DFT results

A-La₂O₃, fluorine incorporated on the oxygen sublattice adjacent to strontium incorporated on the lanthanum sublattice, charge +1, spin 1/2, on the O site with 6 La at a mean 2.73 Å, about C1 symmetry, nucleus: La with 7 O at 2.29 to 2.82 Å, 2.82 Å from the atom with the most spin; DD-PBE0 on HSE06 geometries (remark: a lower, rearranged state exists); spin-up minus spin-down electron count in the atom's Voronoi cell 0.000 electrons
polar orthorhombic HfO₂ [Pca2₁, no. 29], aluminum incorporated on the hafnium sublattice adjacent to nitrogen incorporated on the oxygen sublattice, charge +1, spin 1/2, on the O site with 3 Hf at a mean 2.10 Å, about C1 symmetry, nucleus: Hf with 7 O at 2.09 to 2.29 Å, 3.12 Å from the atom with the most spin; r2SCAN on HSE06 geometries (remark: the electron may be partly the host's own); spin-up minus spin-down electron count in the atom's Voronoi cell 0.008 electrons
beta-Si3N4 [P63/m], Hf on Si's site next to Si on N's site, charge 0, spin 1/2, on the N site with 3 Si at a mean 1.74 Å, about C1 symmetry, nucleus: Si with 3 N at 1.71 to 1.88 Å and 1 Si at 2.34 Å, 2.34 Å from the atom with the most spin; r2SCAN on HSE06 geometries; spin-up minus spin-down electron count in the atom's Voronoi cell 0.088 electrons
Si-I, gold substitutional adjacent to interstitial sodium, charge -1, spin 1/2, about C1 symmetry, nucleus: Si with 4 Si at 2.33 to 2.36 Å, 5.94 Å from the atom with the most spin; DD-PBE0 on HSE06 geometries; spin-up minus spin-down electron count in the atom's Voronoi cell 0.028 electrons
4H-SiC [P63mc], vanadium (V, which isn't a vacancy) on Si's site next to interstitial C, 4H polytype, charge +1, spin 1, on the quasi-cubic site of Si, about C3v symmetry, nucleus: Si with 4 C at 1.85 to 1.90 Å, 3.21 Å from the atom with the most spin, mean of 6 alike; r2SCAN on HSE06 geometries (remark: the ground state is unsure); spin-up minus spin-down electron count in the atom's Voronoi cell 0.007 electrons
zircon-type HfSiO₄, titanium incorporated on the hafnium sublattice adjacent to an oxygen vacancy, charge -1, spin 1/2, about Cs symmetry, nucleus: Ti with 7 O at 2.11 to 2.27 Å, part of the defect and with the most spin; PBEsol on HSE06 geometries; spin-up minus spin-down electron count in the atom's Voronoi cell 0.923 electrons
cubic Y₂O₃, oxygen vacancy adjacent to an yttrium vacancy, charge -2, spin 1/2, on the Y site with 6 O at a mean 2.28 Å, about C1 symmetry, nucleus: Y with 5 O at 2.20 to 2.35 Å, with the most spin; PBEsol on HSE06 geometries; spin-up minus spin-down electron count in the atom's Voronoi cell 0.271 electrons
monoclinic ZrO₂ [P2₁/c, no. 14], aluminum incorporated on the zirconium sublattice adjacent to fluorine incorporated on the oxygen sublattice, charge +1, spin 1/2, on the O site with 3 Zr at a mean 2.09 Å, about C1 symmetry, nucleus: F with 2 Zr at 2.22 to 2.23 Å and 1 Al at 2.38 Å, part of the defect, 2.64 Å from the atom with the most spin; PBEsol on HSE06 geometries (remark: a lower, rearranged state exists); spin-up minus spin-down electron count in the atom's Voronoi cell 0.003 electrons
InGaZnO4 [P2/m], Li on Zn's site next to interstitial F, Ga and Zn ordered in rows, charge -1, spin 1/2, about C1 symmetry, nucleus: In with 6 O at 2.14 to 2.23 Å, 5.04 Å from the atom with the most spin; DD-PBE0 on HSE06 geometries; spin-up minus spin-down electron count in the atom's Voronoi cell 0.000 electrons
zinc-blende GaP, copper incorporated on the gallium sublattice, charge -1, spin 1/2, about C1 symmetry, nucleus: P with 1 Cu at 2.29 Å and 3 Ga at 2.32 to 2.35 Å, 2.29 Å from the atom with the most spin; hybrid DFT (HSE06); spin-up minus spin-down electron count in the atom's Voronoi cell 0.052 electrons; s-projected spin magnetization within the atom's PAW sphere 0.003 electrons; integrated p spin density inside the atomic PAW sphere 0.030 electrons; Nd↑ − Nd↓ in the atom's PAW sphere 0.001 electrons
HfZrO4 [Pc], Al on Hf's site next to Ti on Hf's site, polar orthorhombic phase, Hf and Zr in alternate (001) planes, charge -2, spin 1/2, about C1 symmetry, nucleus: Zr with 7 O at 2.05 to 2.24 Å, 3.39 Å from the atom with the most spin; r2SCAN on HSE06 geometries; spin-up minus spin-down electron count in the atom's Voronoi cell 0.007 electrons
β-Ga₂O₃, lithium incorporated on the gallium sublattice adjacent to interstitial hydrogen, charge +1, spin 1, on the Ga site with 4 O at a mean 1.84 Å, about Cs symmetry, nucleus: Ga with 4 O at 1.82 to 1.89 Å, 1.89 Å from the atom with the most spin, mean of 2 alike; DD-PBE0 on HSE06 geometries; spin-up minus spin-down electron count in the atom's Voronoi cell -0.006 electrons